Simulation summary

clean (-111) face of ZrO2 in the monoclinic phase, surface Zr atom (bonded to 6 O, and to O of the adsorbate; 1.4 Å below the adsorbate-free surface's top heavy atom; one of 2 alike) beside reacted dicobalt hexacarbonyl tert-butylacetylene (rearranged), θ = 0.75 nm⁻²
functional: PBEsol ΔSCF on r2SCAN+rVV10 geometries
remark: its lab check passed, but had no case like this; other products may be lower; less sure for a transition metal in a compound
XPS chemical shift of Zr 3d5/2 from the substrate component: 0.07 eV

OH-terminated amorphous InGaZnO4 (6.9 OH nm⁻²), Zr atom (in C4H12N2Zr; bonded to 2 N, and to 3 O of the surface) of the adsorbed product of the step O-H* + O-Zr(NMe2)3* → (O)2Zr(NMe2)2* + HNMe2 (earlier: Zr(NMe2)4 binds at O-H and loses NMe2 as HNMe2), θ = 0.86 nm⁻²
functional: HSE06 ΔSCF on r2SCAN+rVV10 geometries
remark: not checked against measurements; one small patch, and a learned potential made the glass; the surface is metastable, as it has a lower form; the product may have lower forms; less sure for a transition metal in a compound
CLS of Zr 3d5/2 relative to Zr coordinated to 4 N in Zr(NMe2)4 vapour: 0.16 eV

α-cristobalite SiO2(101) at a surface fluorine coverage of 4.9 nm⁻², Zr atom (in C6H18N3Zr; bonded to 3 N, and to F and O of the surface) of reacted Zr(NMe2)4 (split into C6H18FN3Zr (with F from the slab, on O and Si) and C2H6N (on Si)), θ = 0.61 nm⁻²
functional: r2SCAN ΔSCF on r2SCAN+rVV10 geometries
remark: not checked against measurements; other products may be lower; less sure for a transition metal in a compound
CLS of Zr 3d5/2 relative to Zr coordinated to 4 N in Zr(NMe2)4 vapour: 2.29 eV
initial-state part of the Zr 3d5/2 shift (relative to Zr bonded to 4 N in gaseous Zr(NMe2)4): 2.68 eV
final-state (screening) part of the Zr 3d5/2 shift (relative to Zr bonded to 4 N in gaseous Zr(NMe2)4): -0.39 eV

hydroxylated m-HfO2(-111) slab with 2.3 singly coordinated and 2.3 bridge-bonded OH groups per nm² of surface, Zr atom (in C9H17N2Zr; bonded to 2 N and 5 C, and to 2 O of the surface) of the adsorbed product of the step O-H* + ZrCp(NMe2)3 → O-Zr(C5H5)(NMe2)2* + HNMe2, θ = 0.76 nm⁻²
functional: HSE06 ΔSCF on r2SCAN+rVV10 geometries
remark: not checked against measurements; the product may have lower forms; less sure for a transition metal in a compound
Zr 3d5/2 chemical shift relative to Zr bonded to 3 N and 5 C in gaseous cyclopentadienyltris(dimethylamido)zirconium: 0.67 eV

(0001)-oriented hexagonal La2O3 with a hydroxylated surface carrying 10.0 OH sites per nm², Zr atom (in C9H24N3Zr; bonded to 3 N, and to 2 O of the surface) of the adsorbed product of the step O-H* + Zr(NEtMe)4 → O-Zr(NEtMe)3* + HNEtMe, θ = 0.83 nm⁻²
functional: HSE06 ΔSCF on r2SCAN+rVV10 geometries
remark: not checked against measurements; one of several forms of this termination; the surface is metastable, as it has a lower form; the product may have lower forms; a little less sure, as it converged slowly; less sure for a transition metal in a compound
core-level Zr 3d5/2 binding-energy shift (relative to Zr bonded to 4 N in gaseous Zr(NEtMe)4): -1.13 eV

bare Ge(100) slab with p(2×2) dimer buckling, Zr atom (in C9H17N2Zr; bonded to 2 N and 5 C, and to Ge of the surface) of the adsorbed product of the step ZrCp(NMe2)3 → Zr(C5H5)(NMe2)2* + NMe2*, θ = 0.78 nm⁻²
functional: PBEsol ΔSCF on r2SCAN+rVV10 geometries
remark: not checked against measurements; the product may have lower forms; less sure, as electrons probably drifted into a level that the hole pulls down; less sure for a transition metal in a compound
Zr 3d5/2 chemical shift relative to Zr bonded to 3 N and 5 C in gaseous cyclopentadienyltris(dimethylamido)zirconium: 0.03 eV